cubic AuAl2 (space group No. 225), freestanding [110]-oriented nanowire, 1.49 nm in diameter,, 41 atoms per unit cell, composition Al27Au14, T = 300 K, transport along the wire axis, projected onto atomic spheres by r2SCAN (remark: partly reconstructed from the ideal cut) => fraction of the ballistic conductance carried by undercoordinated atoms 65.0 %
orthorhombic NiSi (space group No. 62), unsupported 1.28-nm-thick nanosheet with (100) faces, made, 20 atomic planes, both surfaces ending in Si 0.87 Å above the adjacent Ni plane as cut, ordered N overlayer adsorbed on the upper surface at 5.4 atoms nm⁻², current in the [010] direction at 300 K, from atomic-sphere projections by r2SCAN (remark: partly reconstructed from the ideal cut; magnetic here, unlike the bulk, perhaps spuriously; functionals differ widely on its moments) => ballistic conductance fraction on the N adatoms 3.7 %, layer-resolved ballistic conductance fraction (layer 1 from the top, Si plane) 0.7 %, layer-resolved ballistic conductance fraction (layer 2 from the top, Ni plane) 13.7 %, layer-resolved ballistic conductance fraction (layer 3 from the top, Ni plane) 11.6 %, layer-resolved ballistic conductance fraction (layer 4 from the top, Si plane) 1.8 %, layer-resolved ballistic conductance fraction (layer 5 from the top, Si plane) 1.9 %
Nb3Al (space group Pm-3n), free-standing 1.76 nm thick (100) film, 13 atomic layers, both faces Al/Nb-terminated, 300 K, current along the more conductive in-plane <100> axis, by projection on atomic spheres by r2SCAN (remark: magnetic here, unlike the bulk, perhaps spuriously; functionals differ widely on its moments) => ballistic conductance projected onto layer 13 from the top (Al + Nb), normalized to the total 8.0 %
cubic W (space group No. 229), unsupported 1.12-nm-thick nanosheet with (110) faces, made, 5 atomic planes, ordered array of 7 H adatoms per nm² on the upper surface, at 300 K, current flow in the [1-1-1] direction, resolved by projecting onto atom-centered spheres by r2SCAN => ballistic conductance fraction on the H adatoms 0.3 %, ballistic conductance projected onto layer 1 from the top, normalized to the total 27.6 %, ballistic conductance projected onto layer 2 from the top, normalized to the total 14.7 %, ballistic conductance projected onto layer 3 from the top, normalized to the total 14.4 %, ballistic conductance projected onto layer 4 from the top, normalized to the total 13.5 %, ballistic conductance projected onto layer 5 from the top, normalized to the total 29.5 %
hexagonal NbSi2 (space group No. 180), unsupported 0.79-nm-thick nanosheet with (10-10) faces, made, 11 atomic layers, symmetric Si termination, as-cut d12 = 0.66 Å to the subsurface Si layer, T = 300 K, I ∥ [1-210], atomic-sphere projection by r2SCAN => layer-resolved ballistic conductance fraction (layer 7 from the top, Si plane) 2.0 %, layer-resolved ballistic conductance fraction (layer 8 from the top, Si plane) 2.8 %, layer-resolved ballistic conductance fraction (layer 9 from the top, Nb plane) 27.7 %, layer-resolved ballistic conductance fraction (layer 10 from the top, Si plane) 2.2 %, layer-resolved ballistic conductance fraction (layer 11 from the top, Si plane) 10.4 %
tetragonal MoSi2 (space group No. 139), unsupported 2.94-nm-thick nanosheet with (110) faces, made, 13 atomic planes, ordered array of 5.6 H adatoms per nm² on the upper surface, at 300 K, current flow in the [1-1-1] direction, resolved by projecting onto atom-centered spheres by r2SCAN => ballistic conductance fraction on the H adatoms 0.2 %, ballistic conductance projected onto layer 1 from the top (Mo + Si), normalized to the total 26.1 %, ballistic conductance projected onto layer 2 from the top (Mo + Si), normalized to the total 3.1 %, ballistic conductance projected onto layer 3 from the top (Mo + Si), normalized to the total 3.6 %, ballistic conductance projected onto layer 4 from the top (Mo + Si), normalized to the total 4.2 %, ballistic conductance projected onto layer 5 from the top (Mo + Si), normalized to the total 4.3 %
cubic OsSi (space group No. 221), unsupported 3.95-nm-thick nanosheet with (110) faces, made, 19-layer slab at 300 K, current in the [001] direction, from site projections within atomic spheres by r2SCAN => ballistic conductance projected onto layer 1 from the top (Os + Si), normalized to the total 13.1 %, ballistic conductance projected onto layer 2 from the top (Os + Si), normalized to the total 5.7 %, ballistic conductance projected onto layer 3 from the top (Os + Si), normalized to the total 5.0 %, ballistic conductance projected onto layer 4 from the top (Os + Si), normalized to the total 4.0 %, ballistic conductance projected onto layer 5 from the top (Os + Si), normalized to the total 3.9 %, ballistic conductance projected onto layer 6 from the top (Os + Si), normalized to the total 4.1 %
tetragonal NbAs (space group No. 109), freestanding [100]-oriented nanowire, 1.65 nm in diameter,, 42 atoms per unit cell, composition Nb21As21, T = 300 K, transport along the wire axis, projected onto atomic spheres by r2SCAN (remark: partly reconstructed from the ideal cut; magnetic here, unlike the bulk, perhaps spuriously; its moments gain little, and may vanish with more k-points) => fraction of the ballistic conductance carried by undercoordinated atoms 62.0 %
hexagonal Re (space group No. 194), unsupported 1.78-nm-thick nanosheet with (0001) faces, made, 8-layer slab at 300 K, current in the [11-20] direction, from site projections within atomic spheres by r2SCAN => ballistic conductance projected onto layer 1 from the top, normalized to the total 15.1 %, ballistic conductance projected onto layer 2 from the top, normalized to the total 10.1 %, ballistic conductance projected onto layer 3 from the top, normalized to the total 12.3 %, ballistic conductance projected onto layer 4 from the top, normalized to the total 12.5 %
cubic Nb (space group No. 229), unsupported 1.82-nm-thick nanosheet with (111) faces, made, 19-layer slab at 300 K, current in the [10-1] direction, from site projections within atomic spheres by r2SCAN (remark: magnetic here, unlike the bulk, perhaps spuriously; functionals differ widely on its moments) => ballistic conductance projected onto layer 7 from the top, normalized to the total 6.3 %, ballistic conductance projected onto layer 8 from the top, normalized to the total 6.3 %, ballistic conductance projected onto layer 9 from the top, normalized to the total 6.7 %, ballistic conductance projected onto layer 10 from the top, normalized to the total 6.6 %